Computed values

compound	system	theory	remark	¹⁷O quadrupole coupling constant (C_Q) [MHz]
amorphous InGaZnO4 (cooled at 3 K/ps)	O atom (bonded to 2 In and 2 Zn at 2.02 to 2.19 Å), defect-free, quenched sample 2	HSE06 on r²SCAN geometries	such values missed their lab check; a learned potential made the glass	-3.09